Calculated properties

Formula; Space group; System; Functional; Result
(001)-oriented SrV4O10 surface; P-1; -; the study of adsorption in HSE06+D4 (starting from r2SCAN's structures); adsorption energy of H by HSE06+D4 -1.00 eV
Sc2NiP; Amm2; (001) surface; the study of adsorption in HSE06+D4 (starting from r2SCAN's structures); "adsorption energy of H by HSE06+D4 -0.98 eV; adsorption energy of CO by HSE06+D4 -2.08 eV; adsorption energy of H less that of CO by HSE06+D4 1.10 eV"